Calculated properties

crystal & symmetry & case & method & result \\
\hline
CrSi & P4/nmm & - & vdW-DF-cx & density of states within about 0.4 eV of the Fermi level 0.472 states/eV per atom \\
S7TaTeW3 & P3m1 & As_S center (site 3 of 7), substituted fraction x = 1/28 & HSE06+D3(BJ) & density of states within about 0.4 eV of the Fermi level 0.220 states/eV per atom \\
MnPd5As & P4/mmm & Ge substituting for As, 1 in 4 & r2SCAN & density of states within about 0.4 eV of the Fermi level 0.333 states/eV per atom; spin polarisation near the Fermi level 20.53 %; net spin moment of the cell 18.07 μB; largest spin moment on one atom 4.331 μB \\
Ca2PtRh3Sn4 & P-4m2 & neutral v_Rh center (5-fold site), 30-atom host supercell & PBEsol & density of states within about 0.4 eV of the Fermi level 0.537 states/eV per atom \\
Pd4V3 & P6/mmm & neutral Va_V center, 28-atom host supercell & r²SCAN+SOC & density of states within about 0.4 eV of the Fermi level 0.916 states/eV per atom \\
Ta2Nb3C2N3 & P3m1 & Se substituting for C (next to 6 Ta), 1 in 8 & HSE12s & density of states within about 0.4 eV of the Fermi level 0.327 states/eV per atom \\
L10 CoNi & - & neutral v_Co center, 32-atom host supercell & N12 & density of states within about 0.4 eV of the Fermi level 1.248 states/eV per atom; spin polarisation near the Fermi level -67.89 %; net spin moment of the cell 33.25 μB; largest spin moment on one atom 1.630 μB \\
BaCaMg & I4mm & - & r²SCAN+rVV10 & density of states within about 0.4 eV of the Fermi level 1.028 states/eV per atom \\
Au2Cu13 & P-1 & Pd_Au center, substituted fraction x = 1/4 & r²SCAN+SOC & density of states within about 0.4 eV of the Fermi level 0.290 states/eV per atom \\
MgPdPt4Sb & P4/mmm & - & PBEsol & density of states within about 0.4 eV of the Fermi level 0.431 states/eV per atom \\
BiSn5Y8 & I-4 & neutral v_Sn center (site 2 of 2), 28-atom host supercell & r²SCAN+SOC & density of states within about 0.4 eV of the Fermi level 0.783 states/eV per atom \\
CoIrTa4 & P4/mcc & - & HSE06 & density of states within about 0.4 eV of the Fermi level 0.653 states/eV per atom \\
A15 AlNb3 & Pm-3n & Cd_Al center, dopant: Cd, 6.25% & HSE06 & density of states within about 0.4 eV of the Fermi level 0.896 states/eV per atom \\
Co8MoNbW2 & P3m1 & neutral Mo_W center (next to 12 Co, 1 Mo and 3 W), 36-atom host supercell & HSE06 & density of states within about 0.4 eV of the Fermi level 0.799 states/eV per atom \\
Al4Ni2PtRu & P4/mmm & Cu_Ni center (site 1 of 2), substituted fraction x = 1/8 & HISS & density of states within about 0.4 eV of the Fermi level 0.248 states/eV per atom \\
Ir3PtSi4Y2 & P-4m2 & neutral Pt_Si center (site 3 of 3), 30-atom host supercell & HSE06 & density of states within about 0.4 eV of the Fermi level 0.386 states/eV per atom \\
ordered WVS2.5Te1.5 & P3m1 & neutral Va_W center (next to 6 Te), 36-atom host supercell & HSE06 & density of states within about 0.4 eV of the Fermi level 0.200 states/eV per atom; spin polarisation near the Fermi level 20.18 %; net spin moment of the cell 6.255 μB; largest spin moment on one atom 1.299 μB \\
Sr2Au3Ga & Pmm2 & - & HSE06 & density of states within about 0.4 eV of the Fermi level 0.457 states/eV per atom \\
C3Nb3Ti & R3m & neutral N_i center, 28-atom host supercell & rev-vdW-DF2 & density of states within about 0.4 eV of the Fermi level 0.348 states/eV per atom \\
AgMg4Pt2 & R-3m & - & LDA & density of states within about 0.4 eV of the Fermi level 0.340 states/eV per atom \\
MgRh2 & Fd-3m & In_Mg center, substituted fraction x = 1/8 & PBEsol & density of states within about 0.4 eV of the Fermi level 0.997 states/eV per atom \\
low-temperature orthorhombic CuLa2O4 & - & Te_Cu center, substituted fraction x = 1/4 & r²SCAN+SOC & density of states within about 0.4 eV of the Fermi level 0.111 states/eV per atom \\
Cu3Ta4 & P6/mmm & - & PBEsol & density of states within about 0.4 eV of the Fermi level 0.807 states/eV per atom; shear modulus (Hill average) 93.04 GPa; Young's modulus (Hill average) 242.3 GPa; elastic constant C11 337.7 GPa; elastic constant C12 159.7 GPa; elastic constant C13 109.1 GPa \\
Ni2SrZn3 & P6/mmm & Co_Ni center, substituted fraction x = 1/12 & HSE06 & density of states within about 0.4 eV of the Fermi level 0.393 states/eV per atom \\
AlBaPd2 & R-3m & Ga_Al center, substituted fraction x = 1/8 & HSE06 & density of states within about 0.4 eV of the Fermi level 0.401 states/eV per atom \\
C2SV4Zn & P-6m2 & - & r²SCAN+rVV10 & density of states within about 0.4 eV of the Fermi level 0.587 states/eV per atom \\
SrPt4Ge12 & Im-3 & - & r2SCAN & density of states within about 0.4 eV of the Fermi level 0.479 states/eV per atom \\
Al3Ga2PtSc3 & P-62m & - & HSE06 & density of states within about 0.4 eV of the Fermi level 0.192 states/eV per atom \\
Cr2Nb & I41/amd & - & AM05 & density of states within about 0.4 eV of the Fermi level 1.128 states/eV per atom \\
MgTi2Pt2CuZn2 & P-4m2 & - & PBEsol & density of states within about 0.4 eV of the Fermi level 0.543 states/eV per atom \\
Fe7B3 & P63mc & neutral C interstitial, 40-atom cell & OFR2 & density of states within about 0.4 eV of the Fermi level 0.699 states/eV per atom; spin polarisation near the Fermi level -35.35 %; net spin moment of the cell 54.88 μB; largest spin moment on one atom 2.336 μB \\
S4Se2Sn2Ti & C2/m & - & rVV10 & density of states within about 0.4 eV of the Fermi level 0.240 states/eV per atom; shear modulus (Hill average) 18.70 GPa; Young's modulus (Hill average) 47.92 GPa; Poisson's ratio (Hill average) 0.281 \\